Simulation summary

Task: estimate the DFT (r2SCAN) result for Hf₁₂Si₁₃ (space group Pmmn).
Answer: formation enthalpy -0.82 eV/atom

Q: What does DFT (r2SCAN) give for Sr₂La₅Th₅O₁₈I₃ (space group Cmcm)?
A: The average surface energy γ_avg of the Wulff particle is 0.40 J/m^2, the relative area of the most exposed facet family in the Wulff construction is 66 %, the Wulff shape flatness is 1.47, the equilibrium crystal shape (ECS) elongation is 1.93, the Wulff shape sphericity Ψ is 0.77 and the 5 nm particle formation energy is -3.517 eV/atom.